First-principles data

According to hybrid DFT (HSE06), TiPdAu (space group I4mm, no. 107) ((110) in-plane biaxial strain of -1%) has a wavenumber of the lowest-lying optical phonon at the Brillouin zone centre (negative if imaginary) of 133.4 cm^-1.
According to DFT (PBEsol), PtPd2Al (space group P4/mmm) has a wavenumber of the lowest-lying optical phonon at the Brillouin zone centre (negative if imaginary) of 113.5 cm^-1.
According to SevenNet-l3i5 (machine-learned potential), LaGaF₆ (space group R3̄, no. 148) (remark: doubtful) has a wavenumber of the lowest-lying optical phonon at the Brillouin zone centre (negative if imaginary) of 20.52 cm^-1.
According to DFT (PBEsol), TaIrZn (space group Imm2) has a wavenumber of the lowest-lying optical phonon at the Brillouin zone centre (negative if imaginary) of 98.06 cm^-1, a λ_ep of 0.909 and an average distance an electron travels between collisions at 300 K of 2.958 nm.
At the r2SCAN+D3(BJ) level, SrBiPO6 (space group P312) shows a wavenumber of the lowest-lying optical phonon at the Brillouin zone centre (negative if imaginary) of 110.1 cm^-1, an orientationally averaged electronic relative permittivity ε_r,∞ of 3.923, a static refractive index n(0) averaged over directions of 1.981 and a Δn (n_e − n_o) of -0.378.
According to hybrid DFT (HSE06), BaAuO₂ (space group P6₃/mmc, no. 194) (remark: doubtful: the run may have ended in a false, metastable or unconverged electronic or spin state) has a wavenumber of the lowest-lying optical phonon at the Brillouin zone centre (negative if imaginary) of -536.8 cm^-1.
According to DFT (PBEsol), Mg₄Au₄GaHg₃ (space group P4̄3m, no. 215) has a wavenumber of the lowest-lying optical phonon at the Brillouin zone centre (negative if imaginary) of 43.44 cm^-1.
According to DFT (r2SCAN), C40 VSi₂ (space group P6₂22, no. 180) (under +2.25% shear between [112̄0] and [11̄00]) has a wavenumber of the lowest-lying optical phonon at the Brillouin zone centre (negative if imaginary) of 158.2 cm^-1.
At the DFT (r2SCAN) level, Zn₂PBr (space group I4̄2d, no. 122) (-1% axial strain in the [001] direction) shows a wavenumber of the lowest-lying optical phonon at the Brillouin zone centre (negative if imaginary) of 42.46 cm^-1, an orientationally averaged electronic relative permittivity ε_r,∞ of 5.823, a static refractive index n(0) averaged over directions of 2.413 and a Δn (n_e − n_o) of 0.030.
According to DFT (PBEsol), Ti₂AgPdGa₂ (space group P6̄m2, no. 187) (under an applied pressure of 12 GPa) has a wavenumber of the lowest-lying optical phonon at the Brillouin zone centre (negative if imaginary) of 81.64 cm^-1.
According to DFT (r2SCAN), NbTaW₂Si₂ (space group Fmm2, no. 42) (in the HfTaW₂Si₂ lattice) has a wavenumber of the lowest-lying optical phonon at the Brillouin zone centre (negative if imaginary) of 90.49 cm^-1.
At the PET-OMat-S (machine-learned potential) level, Ge₅C₃ (space group Cm, no. 8) (+2% (001) biaxial strain, out-of-plane dimension fixed) shows a wavenumber of the lowest-lying optical phonon at the Brillouin zone centre (negative if imaginary) of 82.65 cm^-1.
According to DFT (r2SCAN), Cd₅Hg₂S₆Se (space group Imm2, no. 44) (-1% axial strain in the [100] direction) has a wavenumber of the lowest-lying optical phonon at the Brillouin zone centre (negative if imaginary) of 15.94 cm^-1.
At the MACE-MPA-0 (machine-learned potential) level, ZrTiGe (space group P6̄2m, no. 189) shows a wavenumber of the lowest-lying optical phonon at the Brillouin zone centre (negative if imaginary) of 120.0 cm^-1.
According to PET-MAD-S 1.6 (machine-learned potential), MgGaTlSe₂Te₂ (space group C2, no. 5) has a wavenumber of the lowest-lying optical phonon at the Brillouin zone centre (negative if imaginary) of 54.60 cm^-1.
According to DFT (r2SCAN), Mg₂Zn₂S₃Te (space group R3m, no. 160) has a wavenumber of the lowest-lying optical phonon at the Brillouin zone centre (negative if imaginary) of 34.48 cm^-1.
At the SevenNet-l3i5 (machine-learned potential) level, CaRhNiGa₂ (space group I4̄m2, no. 119) shows a wavenumber of the lowest-lying optical phonon at the Brillouin zone centre (negative if imaginary) of 84.82 cm^-1.
At the DFT (PBEsol) level, L12 CrPd₃ (space group Pm3̄m, no. 221) (remark: not the ground state) shows a wavenumber of the lowest-lying optical phonon at the Brillouin zone centre (negative if imaginary) of 149.1 cm^-1.
At the r2SCAN+D3(BJ) level, Na₂ZrO₃ (space group C2/c, no. 15) shows a wavenumber of the lowest-lying optical phonon at the Brillouin zone centre (negative if imaginary) of 122.2 cm^-1, an orientationally averaged electronic relative permittivity ε_r,∞ of 2.903 and a static refractive index n(0) averaged over directions of 1.704. Experiment gives it a refractive index of 1.8 (at 589 nm, greatest principal value).
At the optB88-vdW level, K₃NbO₄ (space group I4/mmm, no. 139) shows a wavenumber of the lowest-lying optical phonon at the Brillouin zone centre (negative if imaginary) of -499.4 cm^-1.
At the DFT-LDA level, GaB₂P₃ (space group Imm2, no. 44) shows a wavenumber of the lowest-lying optical phonon at the Brillouin zone centre (negative if imaginary) of 140.0 cm^-1.
According to vdW-DF2, GeIBr (space group C2/m) has a wavenumber of the lowest-lying optical phonon at the Brillouin zone centre (negative if imaginary) of 29.20 cm^-1.
According to DFT (r2SCAN), Cs₂TiF₄Cl₂ (space group C2/m, no. 12) (under an applied pressure of 2 GPa) has a wavenumber of the lowest-lying optical phonon at the Brillouin zone centre (negative if imaginary) of 44.17 cm^-1.
According to HSE06+D3(BJ), Lu₂IClBr₄ (space group P1, no. 1) (in the In₂IClBr₄ lattice) has a wavenumber of the lowest-lying optical phonon at the Brillouin zone centre (negative if imaginary) of 44.54 cm^-1.